At the RPBE//rev-vdW-DF2 level, the reaction CH3CC* → CH2CC* + H* on Mo(321) (remark: not checked against measurements) shows a reaction energy (each species adsorbed separately) of -0.23 eV. At the rev-vdW-DF2 level, the surface reaction SiH(CH3)2_ads → SiHCH3_ads + CH3_ads over Ru(0001) (remark: not checked against measurements; a bond is so stretched that an adsorbate may be little more than its pieces) shows a reaction energy (each species adsorbed separately) of -0.49 eV.